Simulation summary

HSE06 (relaxed in HSE06) run on one N atom replacing one O atom in a-InGaZnO₄ cooled at a rate of 270 K ps⁻¹, at an O site with original Zn–O bonds of 1.87 and 1.98 Å and In–O bonds of 2.08 and 2.22 Å (remark: a learned potential made the glass; not checked against measurements, and a related check on crystals missed; one site in one model) finished: energy change on filling the oxygen vacancy from ½N₂ (charge 0 before and -1 after, Fermi level at the conduction band edge, negative if favourable) = 0.26 eV, energy change on filling the oxygen vacancy from ½N₂ (charge +2 before and -1 after, Fermi level at the conduction band edge, negative if favourable) = -0.49 eV